{"formula": "α-quartz SiO2", "sg": "P3221", "case": "C on O's site next to Sn on Si's site, charge -1, spin 1/2, about C1 symmetry, nucleus: O with 2 Si at 1.60 to 1.64 Å, 2.81 Å from the atom with the most spin", "xc": "HSE", "¹⁷O A-tensor eigenvalue of smallest magnitude [MHz]": -3.12, "¹⁷O HFC principal value A_ii (second largest in magnitude) [MHz]": -3.30, "¹⁷O principal hyperfine coupling constant (largest in magnitude) [MHz]": -19.6, "A_iso^core(¹⁷O) [MHz]": 4.21}
{"formula": "indium gallium zinc oxide InGaZnO4", "sg": "No. 10", "case": "O_i-Mg_Zn, Ga and Zn ordered in rows, charge +1, spin 1/2, about Cs symmetry, nucleus: O with 2 Ga at 1.86 to 2.14 Å, 1 Mg at 1.97 Å and 1 Zn at 1.98 Å, 2.58 Å from the atom with the most spin, mean of 2 alike", "xc": "HSE", "¹⁷O A-tensor eigenvalue of smallest magnitude [MHz]": -0.47, "¹⁷O HFC principal value A_ii (second largest in magnitude) [MHz]": -0.51, "¹⁷O principal hyperfine coupling constant (largest in magnitude) [MHz]": -16.0, "A_iso^core(¹⁷O) [MHz]": 4.16}
{"formula": "monoclinic HfO2", "sg": "P21/c", "case": "Al on Hf's site, charge +1, spin 1, about C1 symmetry, nucleus: O with 3 Hf at 2.05 to 2.15 Å, 4.65 Å from the atom with the most spin", "xc": "HSE", "remark": "a lower, rearranged state exists", "¹⁷O A-tensor eigenvalue of smallest magnitude [MHz]": 0.66, "¹⁷O HFC principal value A_ii (second largest in magnitude) [MHz]": 0.86, "¹⁷O principal hyperfine coupling constant (largest in magnitude) [MHz]": -21.4, "A_iso^core(¹⁷O) [MHz]": 6.20}
{"formula": "alpha-Al2O3", "sg": "No. 167", "case": "point defect C_O, charge 0, spin 1, about C2 symmetry, nucleus: O with 4 Al at 1.85 to 2.06 Å, 2.6 Å from the atom with the most spin, mean of 2 alike", "xc": "HSE", "¹⁷O A-tensor eigenvalue of smallest magnitude [MHz]": -10.3, "¹⁷O HFC principal value A_ii (second largest in magnitude) [MHz]": -10.6, "¹⁷O principal hyperfine coupling constant (largest in magnitude) [MHz]": -24.7, "A_iso^core(¹⁷O) [MHz]": 3.55}